- Zr$_{0.5}$Ti$_{0.5}$S$_{3}$ (P2$_{1}$/m, monoclinic), random-alloy phase: r²SCAN+rVV10 mean separation between nearest-neighbor titanium and sulfur atoms 2.53 Å, mean separation between nearest-neighbor zirconium and sulfur atoms 2.63 Å